- rhombohedral SrSiH₆ (R3̄m), temperature: 300, doping: 19: r2SCAN's bands with HSE06's correction to the gap (with spin-orbit coupling) calculated band gap with spin-orbit coupling, negative for an overlap 2.98 eV
- orthorhombic ScSCl (Pmmn), temperature: 600, doping: 21: r2SCAN's bands with HSE06's correction to the gap (with spin-orbit coupling) calculated band gap with spin-orbit coupling, negative for an overlap 3.04 eV
- Tl3NbTe4 (I-43m), temperature: 600, doping: 21: r2SCAN's bands with HSE06's correction to the gap (with spin-orbit coupling) calculated band gap with spin-orbit coupling, negative for an overlap 1.60 eV
- zinc-blende CuCl (F4̄3m), temperature: 600, doping: 21: r2SCAN's bands with HSE06's correction to the gap (with spin-orbit coupling) calculated band gap with spin-orbit coupling, negative for an overlap 2.34 eV
- α-AgGaO2 (R-3m), temperature: 300, doping: 20: r2SCAN's bands with HSE06's correction to the gap (with spin-orbit coupling) calculated band gap with spin-orbit coupling, negative for an overlap 2.03 eV
- rhombohedral PbPtF₆ (R3̄m), temperature: 600, doping: 21: r2SCAN's bands with HSE06's correction to the gap (with spin-orbit coupling) calculated band gap with spin-orbit coupling, negative for an overlap 3.54 eV
- NdZnPO (R-3m), temperature: 600, doping: 20: r2SCAN's bands with HSE06's correction to the gap (with spin-orbit coupling) (remark: 4f levels left out) calculated band gap with spin-orbit coupling, negative for an overlap 1.84 eV
- cubic Na₃VS₄ (I4̄3m), temperature: 600, doping: 21: r2SCAN's bands with HSE06's correction to the gap (with spin-orbit coupling) calculated band gap with spin-orbit coupling, negative for an overlap 1.94 eV
- orthorhombic PtUO₄ (Immm), temperature: 600, doping: 20: r2SCAN's bands with HSE06's correction to the gap (with spin-orbit coupling) calculated band gap with spin-orbit coupling, negative for an overlap 1.61 eV
- KLi3TiSe4 (P-43m), temperature: 600, doping: 21: r2SCAN's bands with HSE06's correction to the gap (with spin-orbit coupling) calculated band gap with spin-orbit coupling, negative for an overlap 3.29 eV
- tetragonal SrH₂ (P4/nmm), temperature: 300, doping: 20: r2SCAN's bands with HSE06's correction to the gap (with spin-orbit coupling) calculated band gap with spin-orbit coupling, negative for an overlap 4.03 eV
- CsNbI6 (F-43m): DFT-r2SCAN calculated band gap with spin-orbit coupling, negative for an overlap 0.59 eV
- tetragonal Li₂HgSnTe₄ (I4̄), temperature: 300, doping: 20: r2SCAN's bands with HSE06's correction to the gap (with spin-orbit coupling) calculated band gap with spin-orbit coupling, negative for an overlap 1.49 eV
- vacancy-ordered double perovskite K₂PdCl₆, temperature: 600, doping: 21: r2SCAN's bands with HSE06's correction to the gap (with spin-orbit coupling) calculated band gap with spin-orbit coupling, negative for an overlap 2.14 eV